Computed values

formula & system & theory & remark & result \\
\hline
α-cristobalite SiO2(101) with 4.9 single silanols per nm² & band of the antisymmetric deformation of CH3 bonded to N (4 modes per cell) at the reacting site after the step O-HfCl3* + Me2NNH2 → O-HfCl2(NHNMe2)* + HCl (earlier: HfCl4 binds at O-H and loses Cl as HCl), 1.6 nm² cell & r2SCAN+rVV10 & such values missed their lab check in r2SCAN+rVV10; the product may have lower forms & mean harmonic wavenumber weighted by IR intensity 1488 cm⁻¹; ν̃_harm with H replaced by ²H 1073 cm⁻¹ \\
m-ZrO$_2$ & $\mathrm{C_{O}}$–$\mathrm{Hf_{Zr}}$ center, charge +4, at a 3-fold site of O, C1 symmetry, local vibrational mode: the 2nd highest of 3, an asymmetric O-C-O stretch & HSE06 at r2SCAN's lattice & its lab check passed, but had no case like this; the structure may be metastable in r2SCAN & mode frequency (harmonic) 1254 cm⁻¹ \\